DFT results

When Al in the symmetric tilt Σ3(112)/[1-10] GB of fcc Rh (one solute atom per 0.71 nm²) is calculated with DFT-PBEsol (remark: the same calculation in r2SCAN missed its lab check), the segregation energy at the most stable site, relative to a substitutional site in bulk Rh (negative = favorable segregation) is -0.12 eV.